Calculated properties

CsNa4Cl5 [Immm] / r2SCAN / heat of formation: -2.04 eV per atom
C26H12Te8 [P-1] / vdW-DF-cx (remark: doubtful: it includes the strain energy of another functional's geometry) / heat of formation: 0.37 eV per atom
Au2NiSn [P4/mmm] / SevenNet-l3i5 (machine-learned potential) / heat of formation: -0.02 eV per atom
C10H16N2O3Te4 [C2/c] / r2SCAN+D3(BJ) / heat of formation: -0.06 eV per atom